We ran DFT (LDA) on Nb2Si3C5 in R3m (under 6 GPa pressure) and found that its calculated band gap is 0.0 eV.
When ScBN2 in Pmn21 is calculated with r²SCAN+rVV10, the calculated band gap is 1.1 eV.
As measured, Mg2SiO4 (forsterite, Pnma) has a band gap of 8.4 eV (single crystal). We ran PBE0 on ringwoodite (dimagnesium silicate) and found that its calculated band gap is 7.4 eV.
We ran DFT-PBEsol on MoFeAl6 in C2/m (biaxial ε∥ = -2.4%, (100) plane) and found that its calculated band gap is 0.0 eV.
Experiment gives As2O3 (phase not stated) a band gap of 4.0 eV (approximate value). When arsenious oxide in Pccn is calculated with DFT (LDA), the calculated band gap is 2.8 eV.
We ran r²SCAN+rVV10 on Sn4GeS5Se5 in P3m1 (biaxial ε∥ = -3%, (0001) plane) (remark: doubtful: so small a gap may close between the k-points) and found that its calculated band gap is 0.0 eV.
When Na5Cl4Br in R-3m ((0001) in-plane biaxial strain of -2.25%, no out-of-plane cell relaxation) is calculated with DFT-PBEsol, the calculated band gap is 4.2 eV.
When RuCoNiGe6 in Imm2 is calculated with PW91, the calculated band gap is 0.0 eV.
We ran LAK on PdPtPI in P3m1 and found that its calculated band gap is 0.0 eV.
When SnSiC2 in P3m1 (biaxial ε∥ = -2.25%, (0001) plane) is calculated with GW (G0W0 from PBE), the calculated band gap is 2.1 eV.
When a two-dimensional (2D) nanosheet of Pb2SSe (under an in-plane biaxial strain of +2%) is calculated with DFT-HSE06, the calculated band gap is 1.9 eV.
We ran HSE06@PBE on ZrGeSi2O8 in C2/m and found that its calculated band gap is 5.2 eV.
When Y2In2AlN5 in Imm2 is calculated with DFT-PBE, the calculated band gap is 1.3 eV.
We ran DFT-PBE on PtPdGe2 in Pmc21 (under uniaxial strain of +3% in the [001] direction) and found that its calculated band gap is 0.0 eV.
When CuCaAlAs2 in Pmmm is calculated with DFT-PBE, the calculated band gap is 0.0 eV.
We ran DFT-HSE06 on a sheet of Al2SeS (+6% biaxial strain in its plane) and found that its calculated band gap is 2.5 eV.